Calculated properties

Within r2SCAN, V<sub>2</sub>RbCsN<sub>4</sub> (F-43m) is found to have a lowest optical phonon at the zone centre (negative if imaginary) of 60.68 cm⁻¹. Within HSE06, In<sub>2</sub>AlMgSr<sub>2</sub> (Cm) is found to have a lowest optical phonon at the zone centre (negative if imaginary) of 68.02 cm⁻¹.